Within r²SCAN, AlFe$_2$Si (space group #123) is found to have a plasma frequency of 5.18 eV, a rms Fermi velocity of 4.19 ×10⁵ m/s, a resistivity times mean free path of 8.56 ×10⁻¹⁶ Ω m², a lowest plasma frequency of 5.15 eV, a highest plasma frequency of 5.20 eV and a resistivity times mean free path along best axis of 8.53 ×10⁻¹⁶ Ω m².